Ag3CsS2 (C2/m) / DFT-HSE06 / calculated smallest direct gap 1.382 eV
Sn3Zr3P5N3 (P-6) / MACE-MPA-0 (machine-learned potential) / volume 24.3 Å^3/atom